Computed values

Crystal & System & Functional & Remark & ΔE of dissociation at 0 K [eV] \\
\hline
reaction CH2FCHF2⁺(g) → CHF2(g) + CH2F⁺(g) & parent molecule: 1,1,2-trifluoroethane & ωB97M-V//ωB97X-D3(BJ) & not checked against measurements & 1.59 \\
gas-phase dissociation SnHEt⁻ → SnEt + H⁻ & - & ωB97M-V//ωB97X-D3(BJ) & not checked against measurements & 2.80 \\
the gas-phase dissociation PH2(NHtBu)⁺ → PH(NHtBu) + H⁺ & - & ωB97M-V//ωB97X-D3(BJ) & not checked against measurements & 8.72 \\
the gas-phase dissociation MeCN⁺ → CMe + N⁺ & parent molecule: acetonitrile & ωB97M-V//ωB97X-D3(BJ) & not checked against measurements & 11.87 \\
unimolecular decomposition AlHF2⁻ → H⁻ + AlF2 in vacuum & - & ωB97M-V//ωB97X-D3(BJ) & not checked against measurements & 3.34 \\
reaction H2CS⁺(g) → CH2⁺(g) + S(g) & - & ωB97M-V//ωB97X-D3(BJ) & not checked against measurements & 6.68 \\
the gas-phase dissociation NiCl2(NH3)⁻ → NiCl2⁻ + NH3 & - & ωB97M-V//ωB97X-D3(BJ) & not checked against measurements & 0.16 \\
gas-phase dissociation Ru(EtCp)⁺ → Ru + EtCp⁺ & - & ωB97M-V//ωB97X-D3(BJ) & not checked against measurements; an atom's spin-orbit lowering may be too small; a ground state's spin is unsure & 5.68 \\
dissociation of gaseous ZrHCl2⁺ into ZrHCl and Cl⁺ & - & ωB97M-V//ωB97X-D3(BJ) & not checked against measurements & 10.67 \\
gas-phase dissociation Si(O)MeF⁺ → Si(O)Me⁺ + F & - & ωB97M-V//ωB97X-D3(BJ) & not checked against measurements & 4.12 \\
unimolecular decomposition Ti(O)H2⁻ → O + TiH2⁻ in vacuum & - & ωB97M-V//ωB97X-D3(BJ) & not checked against measurements; unsure, as CCSD(T) disagrees; a ground state's spin is unsure & 7.97 \\
the gas-phase dissociation BMe3(NMe3)⁺ → BMe2(NMe3)⁺ + CH3 & - & ωB97M-V//ωB97X-D3(BJ) & not checked against measurements & 0.08 \\
gas-phase dissociation Ga(C5Me5)Me2⁻ (rearranged) → GaMe2 + C5Me5⁻ & - & ωB97M-V//ωB97X-D3(BJ) & not checked against measurements & 1.47 \\
unimolecular decomposition InH2(OH)⁻ → H⁻ + InH(OH) in vacuum & - & ωB97M-V//ωB97X-D3(BJ) & not checked against measurements & 2.77 \\
gas-phase dissociation MoOCl(NEtMe)⁻ → MoCl(NEtMe) + O⁻ & - & ωB97M-V//ωB97X-D3(BJ) & not checked against measurements & 6.39 \\
the gas-phase dissociation Cu(acac)2⁻ → Cu(acac)⁻ + acac & acac: acetylacetonato & ωB97M-V//ωB97X-D3(BJ) & not checked against measurements & 4.01 \\
the gas-phase dissociation SnCl3(NHtBu)⁻ → SnCl2(NHtBu) + Cl⁻ & - & ωB97M-V//ωB97X-D3(BJ) & not checked against measurements & 1.94 \\
gas-phase dissociation Co(acac)2⁺ → Co(acac) + acac⁺ (rearranged) & acac: acetylacetonato & ωB97M-V//ωB97X-D3(BJ) & not checked against measurements & 5.08 \\
gas-phase dissociation NiCl2(SMe2)⁻ → NiCl(SMe2)⁻ + Cl & - & ωB97M-V//ωB97X-D3(BJ) & not checked against measurements; the double hybrid and the other functionals disagree & 4.93 \\
dissociation of gaseous NiCl2(PH3)⁻ into NiCl2⁻ and PH3 & - & ωB97M-V//ωB97X-D3(BJ) & not checked against measurements & 0.34 \\
the gas-phase dissociation PdO(OH)⁺ → PdO⁺ + OH & - & ωB97M-V//ωB97X-D3(BJ) & not checked against measurements; spin-contaminated & 1.47 \\
the gas-phase dissociation POCl⁻ → PCl⁻ + O & - & ωB97M-V//ωB97X-D3(BJ) & not checked against measurements & 6.73 \\
the gas-phase dissociation AlH2Br⁻ → AlHBr + H⁻ & - & ωB97M-V//ωB97X-D3(BJ) & not checked against measurements & 3.42 \\
gas-phase dissociation Si(iBu)Cl3⁺ → SiCl3 + iBu⁺ (rearranged) & - & ωB97M-V//ωB97X-D3(BJ) & not checked against measurements & 0.40 \\
reaction CH3I⁺(g) → CH3⁺(g) + I(g) & - & ωB97M-V//ωB97X-D3(BJ) & not checked against measurements & 2.74 \\
gas-phase dissociation ZrCl3(StBu)⁻ → ZrCl3⁻ + StBu & - & ωB97M-V//ωB97X-D3(BJ) & not checked against measurements; a ground state's spin is unsure & 3.83 \\
unimolecular decomposition SnFCl3⁻ → Cl + SnFCl2⁻ in vacuum & - & ωB97M-V//ωB97X-D3(BJ) & not checked against measurements & 1.95 \\
reaction SiO(OH)⁺(g) → Si(OH)⁺(g) + O(g) & - & ωB97M-V//ωB97X-D3(BJ) & not checked against measurements & 2.96 \\
gas-phase dissociation SnHMe⁻ → SnMe⁻ + H & - & ωB97M-V//ωB97X-D3(BJ) & not checked against measurements & 2.68 \\
gas-phase dissociation BMe2(NMe3)⁺ → BMe(NMe3)⁺ + CH3 & - & ωB97M-V//ωB97X-D3(BJ) & not checked against measurements & 4.85 \\
gas-phase dissociation In(C5Me5)Me2⁺ → InMe2⁺ + C5Me5 & - & ωB97M-V//ωB97X-D3(BJ) & not checked against measurements & 1.62 \\
breakup of the free TiBr⁺ molecular ion into atomic titanium and Br⁺ & - & ωB97M-V//ωB97X-D3(BJ) & not checked against measurements; includes a large, rough spin-orbit shift; a ground state's spin is unsure & 8.42 \\